crystal	system	functional	remark	log10 of the net turnover frequency in s⁻¹ at 150 °C, neglecting competing reactions	log10 of the net turnover frequency in s⁻¹ at 250 °C, neglecting competing reactions	log10 of the net turnover frequency in s⁻¹ at 350 °C, neglecting competing reactions
amorphous SiO2 with 4.1 OH per nm²	reaction [C5H13O2Si]* + Ru(dmbd)(CO)3 → [C5H13O2Si]Ru(dmbd)(CO)2* + CO (Ru(dmbd)(CO)3 = tricarbonyl(2,3-dimethylbutadiene)ruthenium) at a full inhibitor layer of trimethoxy(propyl)silane (bound by Si(nPr)(OMe)3 + H* → SiC5H13O2* + CH4O; 2.8 per nm²), less one molecule per cell,, 1.45 nm² cell, gas at 10 Pa	transition-state theory on rev-vdW-DF2//r2SCAN+rVV10	not checked against measurements; an unconfirmed saddle; one patch of a glass that a learned potential made; the slab has a lower form; with estimated vibrations	-19.0	-16.1	-14.0